First-principles data

amorphous In-Ga-Zn oxide (In:Ga:Zn = 2:3:1), O atom (neighbours Ga at 1.82 Å (which has 4 O), In at 2.10 Å (6 O), In at 2.17 Å (3 O); 2.78 Å from the defect) at an O vacancy with one H 3.0 Å away (charge 0; as H on metal; the missing O was bonded to 2 Ga and 1 Zn; the metals nearest to the vacant site are Zn at 2.1 Å, In at 2.1 Å, In at 2.5 Å, Ga at 3.2 Å and Ga at 3.6 Å) by HSE06 on r2SCAN geometries (remark: a learned potential made the glass; this form is never the stable one in HSE06) => net s spin on the atom (in its PAW sphere) 0.008 electrons, net p spin on the atom (in its PAW sphere) 0.050 electrons